Computed values

- Sc4Se3S (Pm-3m): SCAN (remark: doubtful: it includes the strain energy of another functional's geometry) formation energy referenced to the Fm-3m phases of ScS and ScSe 18.39 meV atom⁻¹